Zn9Au3Y [C2/m]
functional: DFT-r2SCAN
unscreened Drude plasma frequency ħω_p: 5.17 eV
minimum unscreened plasma energy over polarizations: 4.70 eV
energy of the lowest-lying plasmon: 11.76 eV
−ε_1/ε_2 at 633 nm: 1.0
solar absorptance at zero transmittance: 27 %
luminous transmittance T_lum for a 10 nm thin film: 34 %

scheelite-type RuRbO4
functional: DFT-r2SCAN
average QTAIM atomic volume of Rb: 25.9 Å³
average QTAIM atomic volume of Ru: 11.7 Å³
average QTAIM atomic volume of O: 18.5 Å³